DFT results

formula; case; theory; remark; log10 of the ratio of the uptake rate on Ru(0001) to that on HfO2 at 150 °C; log10 of the ratio of the uptake rate on Ru(0001) to that on HfO2 at 250 °C
clean Ru(0001) surface versus an a-HfO2 surface with 6.7 OH groups per nm²; "initial uptake of HfCl4 after the inhibitor (dimethylamino)trimethylsilane (100 Pa; a layer with a one-molecule gap in each cell wherever it stays), 10 Pa precursor partial pressure"; transition-state theory on optB88-vdW//r2SCAN+rVV10 (no better than guessing on published processes); "r2SCAN+rVV10 missed its lab check on sticking probabilities; first steps on ideal surfaces, not a film's selectivity; one patch of a glass that a learned potential made; this approach missed its lab check on selectivity; uptake on HfO2 may be too high; uptake on Ru(0001) may be too high"; 0.0; 0.0